Calculated properties

compound; case; theory; remark; result
BN in the cubic F-43m structure with 1.56% of the B atoms replaced by Sn (1.3×10²¹ cm⁻³); host at its undoped r2SCAN lattice constants, with an ordered array of neutral impurities; DFT (r2SCAN); not checked against measurements; "average relative change in lattice parameter for an unconstrained cell 0.741 %; dopant lattice expansion coefficient β = (Δa/a)/N 5.57 Å3; calculated bandgap variation arising from impurity-induced lattice strain alone -0.029 eV"
3C-SiC (space group F-43m) doped with 3.0×10²¹ cm⁻³ Cd occupying 6.25% of the Si sites; host at its undoped r2SCAN lattice constants, with an ordered array of neutral impurities; DFT (r2SCAN); not checked against measurements; "average relative change in lattice parameter for an unconstrained cell 1.042 %; dopant lattice expansion coefficient β = (Δa/a)/N 3.45 Å3; calculated bandgap variation arising from impurity-induced lattice strain alone 0.020 eV"
Si3Ge:S (P-4m2, [S] = 7.5×10²⁰ cm⁻³, 6.25% of Ge sites); ordered alloy supercell, periodic charge-neutral doping, pristine r2SCAN lattice constants; DFT (r2SCAN); not checked against measurements; "average relative change in lattice parameter for an unconstrained cell -0.082 %; c-axis lattice strain upon cell relaxation 0.084 %; linear strain transverse to c on releasing the cell constraint -0.165 %; dopant lattice expansion coefficient β = (Δa/a)/N -1.08 Å3; calculated bandgap variation arising from impurity-induced lattice strain alone -0.018 eV"
crystalline InGaZnO4 (R3m) containing 7.7×10²⁰ cm⁻³ of substitutional Sb on 6.25% of the Ga positions; ordered host with separate Ga and Zn layers, neutral dopant array, undoped-host lattice parameters from r2SCAN, site point group 3m; DFT (r2SCAN); "not checked against measurements; another form is close in energy, and other methods may prefer it"; average relative change in lattice parameter for an unconstrained cell 0.357 %
cubic SrTiO3 (Pm-3m) with Si on 6.25% of the Ti sites (1.0×10²¹ cm⁻³); periodic array of neutral dopants, at the undoped r2SCAN lattice; DFT (r2SCAN); not checked against measurements; "average relative change in lattice parameter for an unconstrained cell -0.402 %; dopant lattice expansion coefficient β = (Δa/a)/N -3.84 Å3; calculated bandgap variation arising from impurity-induced lattice strain alone 0.027 eV"
β-phase Ga2O3 (C2/m) at a doping level of 1.6×10²¹ cm⁻³ (Mn substituting for 4.17% of the Ga atoms); q = 0 dopants repeated periodically, site bonded to 6 O, r2SCAN lattice constants of the undoped host, Cₛ site symmetry; DFT (r2SCAN); "not checked against measurements; another form is close in energy, and other methods may prefer it"; "average relative change in lattice parameter for an unconstrained cell 0.062 %; lattice strain along a if the cell were freed -0.406 %; relative change in the b lattice constant if the cell were allowed to relax 0.363 %; strain along c* (normal to a and b) with the cell relaxed 0.228 %; dopant lattice expansion coefficient β = (Δa/a)/N 0.39 Å3; calculated bandgap variation arising from impurity-induced lattice strain alone -0.013 eV"
ZnTe (F-43m) with 6.25% of the Te atoms replaced by I (1.1×10²¹ cm⁻³); periodic impurities in the neutral charge state, lattice vectors from r2SCAN+rVV10 before doping; DFT (r2SCAN); "not checked against measurements; rough, as the carriers share unlike valleys"; "average relative change in lattice parameter for an unconstrained cell 0.580 %; dopant lattice expansion coefficient β = (Δa/a)/N 5.22 Å3; calculated bandgap variation arising from impurity-induced lattice strain alone -0.089 eV"
3C-SiC (F-43m) at a substitutional Mg doping level of 7.6×10²⁰/cm³ (1.56% of Si sites); host at its undoped r2SCAN lattice constants, with an ordered array of neutral impurities; DFT (r2SCAN); not checked against measurements; "average relative change in lattice parameter for an unconstrained cell 0.183 %; dopant lattice expansion coefficient β = (Δa/a)/N 2.42 Å3; calculated bandgap variation arising from impurity-induced lattice strain alone 0.004 eV"
InP (F-43m) with B replacing 1.56% of the In atoms (3.1×10²⁰ cm⁻³); periodic impurities in the neutral charge state, lattice vectors from r2SCAN+rVV10 before doping; DFT (r2SCAN); not checked against measurements; "average relative change in lattice parameter for an unconstrained cell -0.357 %; dopant lattice expansion coefficient β = (Δa/a)/N -11.66 Å3; calculated bandgap variation arising from impurity-induced lattice strain alone 0.063 eV"
CdTe (F-43m) with Na on 1.56% of the Cd sites (2.3×10²⁰ cm⁻³); periodic array of neutral dopants, at the undoped r2SCAN+rVV10 lattice; DFT (r2SCAN); not checked against measurements; "average relative change in lattice parameter for an unconstrained cell 0.043 %; dopant lattice expansion coefficient β = (Δa/a)/N 1.89 Å3; calculated bandgap variation arising from impurity-induced lattice strain alone -0.004 eV"
Be-doped 4H-SiC (P6₃mc, 1.3×10²¹ cm⁻³, 2.78% of C sites substituted); periodic array of neutral dopants, site beside 4 Si (quasi-cubic), at the undoped r2SCAN lattice, site symmetry 3m; DFT (r2SCAN); "not checked against measurements; another form is close in energy, and other methods may prefer it"; "average relative change in lattice parameter for an unconstrained cell 0.419 %; c-axis lattice strain upon cell relaxation 0.681 %; linear strain transverse to c on releasing the cell constraint 0.288 %; dopant lattice expansion coefficient β = (Δa/a)/N 3.12 Å3; calculated bandgap variation arising from impurity-induced lattice strain alone -0.019 eV"
2H-stacked WS2 (P63/mmc) in which selenium substitutes for 2.08% of the sulfur atoms (impurity density 7.7×10²⁰ cm⁻³); layered crystal in bulk form, ordered neutral dopants, lattice vectors from the r2SCAN+rVV10-relaxed undoped crystal; r2SCAN+rVV10; not checked against measurements; "average relative change in lattice parameter for an unconstrained cell 0.116 %; c-axis lattice strain upon cell relaxation 0.195 %; linear strain transverse to c on releasing the cell constraint 0.077 %; dopant lattice expansion coefficient β = (Δa/a)/N 1.51 Å3; calculated bandgap variation arising from impurity-induced lattice strain alone 0.009 eV"
Si3Ge:Te (P-4m2, [Te] = 1.9×10²⁰ cm⁻³, 1.56% of Ge sites); ordered alloy supercell, periodic charge-neutral doping, pristine r2SCAN lattice constants; DFT (r2SCAN); not checked against measurements; "average relative change in lattice parameter for an unconstrained cell 0.052 %; c-axis lattice strain upon cell relaxation 0.142 %; linear strain transverse to c on releasing the cell constraint 0.007 %; dopant lattice expansion coefficient β = (Δa/a)/N 2.77 Å3; calculated bandgap variation arising from impurity-induced lattice strain alone -0.003 eV"
Hf-doped GaN (P63mc, 6.25% of Ga sites substituted, 2.7×10²¹ cm⁻³); host at its undoped r2SCAN lattice constants, with an ordered array of neutral impurities; DFT (r2SCAN); not checked against measurements; "average relative change in lattice parameter for an unconstrained cell 1.055 %; c-axis lattice strain upon cell relaxation 1.015 %; linear strain transverse to c on releasing the cell constraint 1.075 %; dopant lattice expansion coefficient β = (Δa/a)/N 3.84 Å3; calculated bandgap variation arising from impurity-induced lattice strain alone -0.210 eV"
2H-stacked MoTe2 (P63/mmc) in which oxygen substitutes for 2.08% of the tellurium atoms (impurity density 5.4×10²⁰ cm⁻³); layered crystal in bulk form, ordered neutral dopants, lattice vectors from the r2SCAN+rVV10-relaxed undoped crystal; r2SCAN+rVV10; not checked against measurements; "average relative change in lattice parameter for an unconstrained cell -0.233 %; c-axis lattice strain upon cell relaxation 0.349 %; linear strain transverse to c on releasing the cell constraint -0.524 %; dopant lattice expansion coefficient β = (Δa/a)/N -4.31 Å3; calculated bandgap variation arising from impurity-induced lattice strain alone 0.032 eV"
CdTe (F-43m) with Br replacing 1.56% of the Te atoms (2.3×10²⁰ cm⁻³); periodic impurities in the neutral charge state, lattice vectors from r2SCAN+rVV10 before doping; DFT (r2SCAN); not checked against measurements; "average relative change in lattice parameter for an unconstrained cell 0.101 %; dopant lattice expansion coefficient β = (Δa/a)/N 4.46 Å3; calculated bandgap variation arising from impurity-induced lattice strain alone -0.010 eV"
GaAlAs2:Cd (P-4m2, [Cd] = 3.4×10²⁰ cm⁻³, 3.12% of Al sites); ordered alloy supercell, periodic charge-neutral doping, pristine r2SCAN lattice constants; DFT (r2SCAN); not checked against measurements; "average relative change in lattice parameter for an unconstrained cell 0.106 %; c-axis lattice strain upon cell relaxation 0.132 %; linear strain transverse to c on releasing the cell constraint 0.093 %; dopant lattice expansion coefficient β = (Δa/a)/N 3.10 Å3; calculated bandgap variation arising from impurity-induced lattice strain alone -0.011 eV"
3C-SiC (F-43m) at a substitutional Pb doping level of 7.6×10²⁰/cm³ (1.56% of C sites); host at its undoped r2SCAN lattice constants, with an ordered array of neutral impurities; DFT (r2SCAN); not checked against measurements; "average relative change in lattice parameter for an unconstrained cell 0.643 %; dopant lattice expansion coefficient β = (Δa/a)/N 8.50 Å3; calculated bandgap variation arising from impurity-induced lattice strain alone 0.013 eV"
Zn2SnO4 (P4122) with 12.5% of the Sn sites occupied by Mo (1.5×10²¹ cm⁻³); host at its undoped r2SCAN lattice constants, with an ordered array of neutral impurities; DFT (r2SCAN); not checked against measurements; "average relative change in lattice parameter for an unconstrained cell -0.085 %; c-axis lattice strain upon cell relaxation 0.149 %; linear strain transverse to c on releasing the cell constraint -0.202 %; dopant lattice expansion coefficient β = (Δa/a)/N -0.55 Å3; calculated bandgap variation arising from impurity-induced lattice strain alone 0.003 eV"